Computed values

Within rVV10, LaBrI2 [Cmcm, No. 63] is found to have a bulk modulus B of 22 GPa.

Within PET-OMat-S (machine-learned potential), Zn3Au2Nb [P4/mmm, No. 123] is found to have a bulk modulus B of 122 GPa.

Within GGA-PBEsol, HfTiIr2Cu2Ga2 [P-4m2] is found to have a bulk modulus B of 192 GPa.

B33 AlZr was studied in PET-OMAD-S (machine-learned potential), where its bulk modulus B equals 103 GPa.

ZrNbVN3 [P6322] was studied in GGA-PBEsol, where its bulk modulus B equals 290 GPa.

Within HSE, Ba2ZnCd [P4/mmm] is found to have a bulk modulus B of 20 GPa.

Within GGA-PBEsol, Al2WMo3Ti6 [I4mm, No. 107] is found to have a bulk modulus B of 156 GPa.

Within SevenNet-l3i5 (machine-learned potential), Ga2Ni4LaY [P-6m2, No. 187] is found to have a bulk modulus B of 98 GPa.

AgYTe2 [P2/m, No. 10] was studied in MACE-MPA-0 (machine-learned potential), where its bulk modulus B equals 29 GPa.

BiPtZr6Sb [P-6, No. 174] was studied in SevenNet-l3i5 (machine-learned potential), where its bulk modulus B equals 109 GPa.

Within GGA-PBEsol, TaHfSi [Ima2, No. 46] is found to have a bulk modulus B of 185 GPa.

ZnAgIn2 [Pm, No. 6] was studied in r²SCAN, where its bulk modulus B equals 57 GPa.

Within MACE-MPA-0 (machine-learned potential), Au4RbCs5I2 [C2/m, No. 12] is found to have a bulk modulus B of 8 GPa.

Within MACE-MPA-0 (machine-learned potential), Ni2ZrLa [Amm2, No. 38] is found to have a bulk modulus B of 68 GPa.

Ca3SrTe2S2 [Cmmm, No. 65] was studied in GGA-PBEsol, where its bulk modulus B equals 46 GPa.

Within WC, HgMgLiAs [F-43m, No. 216] is found to have a bulk modulus B of 58 GPa.